Computed values

crystal, space group, system, theory, remark, result
"Be-doped InP (F-43m, 6.25% of In sites substituted, 1.2×10²¹ cm⁻³)", -, "ordered doping with neutral centers, lattice parameters constrained to undoped r2SCAN+rVV10 values, excluding spin-orbit coupling", DFT (r2SCAN), the same calculation in HSE06 missed its lab check, theoretical band gap change of the undoped host at the same hole concentration in a jellium background 0.024 eV; blue shift of the absorption edge of the undoped host at the same hole concentration in jellium 0.541 eV; optical effective mass m*_opt of the dopant-free host with as many holes and a uniform neutralizing background 0.547 m_0; unscreened intraband plasma energy ħω_p of the undoped host cell charged with an equal number of holes in jellium 1.76 eV
"OH-covered Cu2O(100) (5.6 bridging OH per nm²), a model for native Cu oxide", -, "reaction [C2H5O]* + MoCl5 → Cl* + [C2H5O]MoCl4 at a full inhibitor layer of ethanol (bound by EtOH + OH* → C2H5O* + H2O; 5.6 per nm²), less one molecule per cell,, 1.43 nm² supercell", rev-vdW-DF2//r²SCAN+rVV10, "not checked against measurements; from a constrained structure, not a true saddle", transition-state energy referenced to the reactants at infinite separation -0.51 eV; surface reaction barrier starting from the adsorbed state 0.59 eV
2H-aluminum nitride, -, "Vac_Al-Vac_N associate, charge -1, spin 1/2, about Cs symmetry, nucleus: Al with 4 N at 1.85 to 1.91 Å, 3.03 Å from the atom with the most spin, mean of 2 alike", PBEsol on HSE06 geometries, the isotropic part lacks core polarization, isotropic hyperfine parameter a for ²⁷Al 12.5 MHz; ²⁷Al anisotropic hyperfine constant b (A∥ = a + 2b) 0.93 MHz
a single Co adatom on Co(10-10), -, -, transition-state theory on RPBE, "the same calculation in r2SCAN+rVV10 missed its lab check on barriers; the prefactor is assumed, and may be tenfold off", surface exchange rate per path for the adatom at 25 °C 2e-05 s⁻¹; surface exchange rate per path for the adatom at 100 °C 0.061 s⁻¹; surface exchange rate per path for the adatom at 250 °C 580 s⁻¹; surface exchange rate per path for the adatom at 400 °C 92000 s⁻¹
hexagonal molybdenum ditelluride, -, point defect Sb_Mo, r²SCAN+rVV10 with HSE06 band edges, this method missed its lab check, highest thermodynamically stable charge state 1 e
the gas-phase reaction InCl3(PH3) → InCl3 + PH3, -, -, ωB97M-V//PBE0-D3(BJ), this method missed its lab check, "ΔH_diss(298 K) of the bond 65.1 kJ/mol; reaction Gibbs energy, ΔrG, at T = 298 K and p = 1 bar 26 kJ/mol; reaction Gibbs energy, ΔrG, at T = 500 K and p = 1 bar -2 kJ/mol; reaction Gibbs energy, ΔrG, at T = 700 K and p = 1 bar -30 kJ/mol"
titanium mononitride, #225, "(9 -1 1)-oriented surface, unreconstructed vicinal with (100) terraces, minimum-energy edge termination in PBEsol with chemical potentials halfway between their limits, least coordinated site 3-coordinate N, 0.5 extra N per repeat compared with bulk and terraces", r²SCAN+rVV10 on rescaled PBEsol geometries, not checked against measurements, E_vac − EF 3.49 eV
porous OSG (SiCOH) with CH3/Si = 2/3 (Si27C18O45H54 cell), -, "reaction Si-CH3 + H2 → Si-H + CH4 of one molecule with one Si-CH3 bond, at the bond site of the lowest-energy saddle point identified", rev-vdW-DF2 on r²SCAN+rVV10 geometries, "barely checked against measurements; the glass is a bond-switching model; probably about 0.2 eV too low, to judge by coupled cluster on molecules", reaction barrier measured from the molecule's most stable state beside the bond 2.95 eV
clean Cu(111), -, "diethyl sulfide adsorbed, surface cell area 0.88 nm², p = 10 Pa", transition-state theory on r²SCAN+rVV10, -, "base-10 logarithm of the equilibrium fractional coverage of the intact adsorbate at 250 °C, without reactions -1.0"
single gas-phase pair of neutral Tc and In atoms, -, "state: lowest found, energy reference: free atoms", scalar-relativistic ωB97M-V, not checked against measurements, E_int at R = 0.35 Å 8337.0 eV; E_int at R = 0.4 Å 5714.0 eV; E_int at R = 0.45 Å 4086.5 eV; E_int at R = 0.5 Å 3027.6 eV; E_int at R = 0.6 Å 1735.7 eV; E_int at R = 0.7 Å 1005.5 eV
the reaction RhCl(CO)2* + BH2* → Rh(CO)2* + BH2Cl* on Rh(111), -, -, r²SCAN+rVV10//rev-vdW-DF2, this method puts whole depositions too far uphill; the slab's lower magnetic state isn't used, ΔE_rxn (species adsorbed separately) 0.13 eV
polar orthorhombic (Pca21) HfO2 with uncompensated vacancies on 4.69% of the O sites, -, "stress-free, Hf32O61 cell, lowest unconstrained path found for polarization reversal in 32 formula units", HSE06 on r²SCAN+rVV10 geometries, not checked against measurements; the saddle is unconfirmed; may be too low; a path that begins at a vacancy wasn't tried, ferroelectric switching barrier 66.8 meV per formula unit
aqueous H2O2/F⁻ oxidation of the Si-Ge bond in a Si(GeH3)(OH)2-GeH3 cluster representing SiGe, -, "microsolvated by 3 additional waters, 1 M etchant with its components preassociated, oxidation via a stepwise route", LC-ωPBE-D3(BJ)/SMD//B3LYP-D4, this method missed its lab check; ωB97M-V's barriers for Ge and SiGe are far above those from measured etch rates, "ΔG‡ at 25 °C (maximum rise in G from the reactants or any prior minimum) 91.1 kJ/mol; log₁₀(k_TST/s⁻¹) per bond (25 °C, [preassociated etchant] = 1 M) -3.2"
electron-impact cracking of InCl2(PH3) gas to InCl2⁺ + PH3 + 2e⁻, -, -, r²SCAN-D4//ωB97X-D3(BJ), not checked against measurements, 0 K thermochemical limit for the reaction 8.72 eV
third transition state in the aqueous cleavage of the Ge-O bond of Ge(OH)3-OGe(OH)3 (a cluster model of GeO2) by HF with H3O⁺, -, "3 further explicit waters, etchant at 1 mol/L, its parts already together, associative path; at this point: Ge-O breaks", ωB97M-V/SMD//B3LYP-D4, -, Ge-O Wiberg bond order (bond to the leaving group) 0.10; intrinsic atomic orbital (IAO) charge on the Ge center 1.84 e; q_IAO(leaving O) -0.84 e
H-terminated Si(111) (one H per surface Si atom), -, "etch step (*Si)Si(OH)3 + H2O(g) + H2O(g) → *SiH + H2O(g) + Si(OH)4(g) (H2O breaking the last Si-Si back bond, with a second H2O as the proton's relay; once the site has reacted with 2 H2O), 1.15 nm² surface cell", rev-vdW-DF2//r²SCAN+rVV10, not checked against measurements, pre-reaction coadsorption energy of the two molecules (negative values indicate binding) -1.00 eV